{"formula": "BAs (F-43m) with Se on 1.56% of the As sites (5.7×10²⁰ cm⁻³)", "case": "periodic array of neutral dopants, at the undoped r2SCAN lattice, no spin-orbit coupling", "xc": "HSE06 on r2SCAN geometries", "remark": "not checked against measurements", "host-core-aligned shift of the valence band maximum (VBM) with doping [eV]": -0.035, "unfolded spectral weight of the valence band maximum [%]": 99, "atom-projected weight of Se at the valence band edge EV [%]": 0.6, "doping-induced conduction band edge shift (aligned at the host cores) [eV]": -0.075, "conduction-band-edge spectral weight after doping [%]": 97, "Se character of the CBM [%]": 2.9}
{"formula": "heavily Tl-doped 4H-SiC (P6_3mc) with 6.25% substitution on the C sublattice (3.0×10²¹ cm⁻³)", "case": "neutral dopants periodically arranged on hexagonal sites (4 Si neighbors, symmetry 3m), undoped lattice constants from r2SCAN, SOC omitted", "xc": "TASK on r2SCAN geometries", "remark": "not checked against measurements; the structure may be peculiar to so small a cell; another form is close in energy, and other methods may prefer it", "host-core-aligned shift of the valence band maximum (VBM) with doping [eV]": -0.314, "unfolded spectral weight of the valence band maximum [%]": 71, "atom-projected weight of Tl at the valence band edge EV [%]": 0.3}
{"formula": "F-43m InP containing 6.1×10²⁰ cm⁻³ of Hf_In defects (3.12% of In sites)", "case": "neutral dopants in a periodic supercell, lattice constants fixed at the undoped r2SCAN+rVV10 values, without SOC", "xc": "LAK on r2SCAN geometries", "remark": "not checked against measurements; dopant states pin the Fermi level, so the carrier count is an estimate", "host-core-aligned shift of the valence band maximum (VBM) with doping [eV]": -0.094, "unfolded spectral weight of the valence band maximum [%]": 93, "atom-projected weight of Hf at the valence band edge EV [%]": 1.8, "minority-minus-majority spin splitting of the valence band maximum (VBM) [eV]": 0.007, "doping-induced conduction band edge shift (aligned at the host cores) [eV]": 0.043, "conduction-band-edge spectral weight after doping [%]": 97}
{"formula": "GaN (P63mc) with Sb on 1.39% of the N sites (6.1×10²⁰ cm⁻³)", "case": "periodic array of neutral dopants, at the undoped r2SCAN lattice, no spin-orbit coupling", "xc": "LAK on r2SCAN geometries", "remark": "not checked against measurements", "host-core-aligned shift of the valence band maximum (VBM) with doping [eV]": -0.101, "unfolded spectral weight of the valence band maximum [%]": 83, "atom-projected weight of Sb at the valence band edge EV [%]": 1.5, "doping-induced conduction band edge shift (aligned at the host cores) [eV]": 0.027, "conduction-band-edge spectral weight after doping [%]": 96, "Sb character of the CBM [%]": 0.5}
{"formula": "wurtzite CdSe (P63mc) with an Cl-for-Se substitution level of 1.39%, 2.4×10²⁰ per cm³", "case": "neutral dopants in a periodic supercell, lattice constants fixed at the undoped r2SCAN+rVV10 values, without SOC", "xc": "LAK on r2SCAN geometries", "remark": "not checked against measurements", "host-core-aligned shift of the valence band maximum (VBM) with doping [eV]": -0.024, "unfolded spectral weight of the valence band maximum [%]": 98, "atom-projected weight of Cl at the valence band edge EV [%]": 0.1, "doping-induced conduction band edge shift (aligned at the host cores) [eV]": -0.042, "conduction-band-edge spectral weight after doping [%]": 99, "Cl character of the CBM [%]": 0.5}
{"formula": "InGaZnO₄:Se (R3m, 11.1% substitution on the Ga site, [Se] = 1.4×10²¹ cm⁻³)", "case": "crystal with separate Ga and Zn layers, neutral dopants in a periodic supercell, undoped r2SCAN lattice parameters, Cs site symmetry, without SOC", "xc": "TASK on r2SCAN geometries", "remark": "not checked against measurements; another form is close in energy, and other methods may prefer it", "host-core-aligned shift of the valence band maximum (VBM) with doping [eV]": -0.008, "unfolded spectral weight of the valence band maximum [%]": 74, "atom-projected weight of Se at the valence band edge EV [%]": 0.9, "minority-minus-majority spin splitting of the valence band maximum (VBM) [eV]": 0.009, "doping-induced conduction band edge shift (aligned at the host cores) [eV]": 0.340, "conduction-band-edge spectral weight after doping [%]": 83}
{"formula": "InP (F-43m) with Pb on 1.56% of the In sites (3.1×10²⁰ cm⁻³)", "case": "periodic array of neutral dopants, at the undoped r2SCAN+rVV10 lattice, no spin-orbit coupling", "xc": "LAK on r2SCAN geometries", "remark": "not checked against measurements", "host-core-aligned shift of the valence band maximum (VBM) with doping [eV]": -0.002, "unfolded spectral weight of the valence band maximum [%]": 100, "atom-projected weight of Pb at the valence band edge EV [%]": 0.3, "minority-minus-majority spin splitting of the valence band maximum (VBM) [eV]": 0.012}
{"formula": "F-doped Zn₂SnO₄ (P₄₁₂₂) with 1.56% of the O sites substituted (7.7×10²⁰ cm⁻³)", "case": "supercell with periodic neutral dopants, first shell 3 Zn and 1 Sn, lattice vectors of the undoped host (r2SCAN), local symmetry 1, scalar-relativistic (no SOC)", "xc": "r2SCAN", "remark": "not checked against measurements; another form is close in energy, and other methods may prefer it", "host-core-aligned shift of the valence band maximum (VBM) with doping [eV]": -0.019, "unfolded spectral weight of the valence band maximum [%]": 96, "atom-projected weight of F at the valence band edge EV [%]": 0.0, "doping-induced conduction band edge shift (aligned at the host cores) [eV]": -0.067, "conduction-band-edge spectral weight after doping [%]": 99, "F character of the CBM [%]": 0.4}